Calculated properties

r²SCAN+rVV10 gives an interstitial C atom in Al4AsSb3 (#215) (an ordered alloy) a dNN(C–Al) at q = +1 of 1.95 Å, a dNN(C–Al) at q = 0 of 1.92 Å, a dNN(C–Al) at q = -1 of 1.97 Å and a dNN(C–Al) at q = -2 of 1.94 Å.
DD-RSH-CAM predicts that P-site C in AlInP2 (#115) (remark: this charge state isn't settled) has a dNN(C–Al) at q = 0 of 2.00 Å and a C off-site displacement, q = 0 of 0.06 Å.